Calculated properties

Crystal & Space group & Case & Method & Remark & Highest zone-center phonon [cm-1] \\
\hline
Co4Ni4AsP3 & I4mm & at 5 GPa & r²SCAN & without LO-TO splitting & 487 \\